r2SCAN with HSE06 band edges gives the HfPd<sub>3</sub>/c-BN (001) metal-semiconductor junction (remark: this method failed its lab check) a Schottky barrier Φ<sub>n</sub> of 3.56 eV and a Schottky barrier Φ<sub>p</sub> of 2.22 eV. r2SCAN+rVV10 with HSE06 band edges predicts that C2 BaTi2O5(10-1) on R-3m NaInSe2(10-14) has a VBO (BaTi<sub>2</sub>O<sub>5</sub> relative to NaInSe<sub>2</sub>) of -0.92 eV and a CBO (BaTi<sub>2</sub>O<sub>5</sub> relative to NaInSe<sub>2</sub>) of 0.87 eV.